LAK gives orthorhombic Na<sub>4</sub>Mg<sub>2</sub>SeS<sub>3</sub> (space group Pmm2) (remark: doubtful: it includes the strain energy of another functional's geometry) a configurational energy (Fmm2 ordering taken as zero) of 1.303 meV atom⁻¹.

DFT-LDA predicts that Li3PS2Se2 (space group P21) has a configurational energy (Fmm2 ordering taken as zero) of 12.34 meV atom⁻¹.